DFT results

With RPBE, we obtain for Sn diffusion along the Σ5 (310)[001] symmetric tilt grain boundary in fcc Rh (remark: the same calculation in r2SCAN missed its lab check; may depend on the cell's width) an Em of the Sn interstitial/interstitialcy along [1-30] of 0.89 eV.